First-principles data

GGA-PBEsol predicts that the band of the torsion of OH bonded to Si (mixed with the bend of SiH bonded to two N and O; the lower in wavenumber of 2 such; one mode per cell) at the reacting site after the step Hf-O-H* + SiH(NMe2)3 → Hf-O-SiH(NMe2)2* + HNMe2 (earlier: HfCl4 binds at O-H and loses Cl as HCl, then H2O replaces the grafted group's Cl with OH, releasing HCl (three times)) on (101) surface of α-cristobalite SiO<sub>2</sub> with 4.9 Q³ silanols/nm² (computational cell 1.6 nm² in area) (remark: such values missed their lab check in r2SCAN+rVV10; the product may have lower forms) has a harmonic wavenumber of 860 cm-1.